formula, case, functional, remark, result
wurtzite Al0.67Sc0.33N(0001) film sandwiched between Ti-terminated TiN(111) electrodes under short-circuit conditions, "8 cation planes thick, ordered alloy with zigzag chains of the rarer cation, rock-salt TiN strained to fit the film, abrupt single-domain model, polarized from bottom to top, with one N moved from the film's outermost layer into the electrode at the bottom interface, one per 55 Å², neutral cell, planes counted from the interface that the polarization points away from", r2SCAN+rVV10, not checked against measurements; the electrode is strained by up to 5.6%, out-of-plane polar cation-anion offset in cation plane 7 0.53 Å; out-of-plane polar cation-anion offset in cation plane 8 0.57 Å
(001)-oriented polar orthorhombic ZrO2 (space group Pca2_1) between short-circuited (110)-oriented tungsten electrodes, "8 cation planes thick, bcc W strained to fit the film, abrupt single-domain model, polarization counted from cubic fluorite, with 1 O added for each outermost cation at its top interface, polarized away from the top interface, planes counted from the interface that the polarization points away from", r2SCAN+rVV10, not checked against measurements, out-of-plane polar cation-anion offset in cation plane 7 0.30 Å
a shorted capacitor of wurtzite GaN (0001) between NbO2-ended SrNbO3(001) electrodes, "8 cation planes thick, cubic perovskite SrNbO3 strained to fit the film, single domain, planes counted from the interface that the polarization points away from", r2SCAN+rVV10, not checked against measurements; an interface reacted, out-of-plane polar cation-anion offset in cation plane 7 0.65 Å; out-of-plane polar cation-anion offset in cation plane 8 0.21 Å
"w-Al0.67Sc0.33N(0001) capacitor (W(110) electrodes, shorted, V = 0)", "8 cation planes thick, ordered alloy with zigzag chains of the rarer cation, bcc W strained to fit the film, abrupt single-domain model, with 1 N added for each outermost cation at its top interface, polarized toward the top interface, planes counted from the interface that the polarization points away from", r2SCAN+rVV10, not checked against measurements, out-of-plane polar cation-anion offset in cation plane 7 0.53 Å; out-of-plane polar cation-anion offset in cation plane 8 0.55 Å
a shorted capacitor of wurtzite AlN (0001) between O-ended RuO2(101) electrodes, "8 cation planes thick, rutile RuO2 strained to fit the film, single domain, polarized from bottom to top, with one N vacancy in the outermost layer at the top interface, one per 50 Å², neutral cell, planes counted from the interface that the polarization points away from", r2SCAN+rVV10, not checked against measurements; an electrode reconstructed, out-of-plane polar cation-anion offset in cation plane 7 0.56 Å; out-of-plane polar cation-anion offset in cation plane 8 0.58 Å
short-circuited Hf(0001)/wurtzite Ga0.67Sc0.33N(0001)/Hf(0001) capacitor, "8 cation planes thick, ordered alloy with zigzag chains of the rarer cation, hcp Hf strained to fit the film, single domain, planes counted from the interface that the polarization points away from", r2SCAN+rVV10, not checked against measurements; an interface reacted, out-of-plane polar cation-anion offset in cation plane 7 0.67 Å; out-of-plane polar cation-anion offset in cation plane 8 -3.13 Å
(001)-oriented ferroelectric KNbO3 film (P4mm) sandwiched between short-circuited VN(001) electrodes, "17 cation planes thick, ending in KO, rock-salt VN strained to fit the film, started as one domain, polarity named as it started, planes counted from the interface that the polarization points away from", r2SCAN+rVV10, "not checked against measurements; the film split into two opposed domains, so its polarization and field are only means", out-of-plane polar cation-anion offset in cation plane 7 0.07 Å; out-of-plane polar cation-anion offset in cation plane 8 0.07 Å; out-of-plane polar cation-anion offset in cation plane 9 0.02 Å; out-of-plane polar cation-anion offset in cation plane 10 -0.02 Å; out-of-plane polar cation-anion offset in cation plane 11 -0.04 Å; out-of-plane polar cation-anion offset in cation plane 12 -0.11 Å
a shorted capacitor of tetragonal (P4mm) PbTiO3 (001) on SrO-ended SrRuO3(001) and under Pt(001), "17 cation planes thick, ending in TiO2, cubic perovskite SrRuO3 and fcc Pt strained to fit the film, abrupt single-domain model, polarized away from the top interface, reached by spontaneous reversal from the opposite polarity, planes counted from the interface that the polarization points away from", r2SCAN+rVV10, not checked against measurements, out-of-plane polar cation-anion offset in cation plane 7 0.27 Å; out-of-plane polar cation-anion offset in cation plane 8 0.34 Å; out-of-plane polar cation-anion offset in cation plane 9 0.27 Å; out-of-plane polar cation-anion offset in cation plane 10 0.34 Å; out-of-plane polar cation-anion offset in cation plane 11 0.27 Å; out-of-plane polar cation-anion offset in cation plane 12 0.34 Å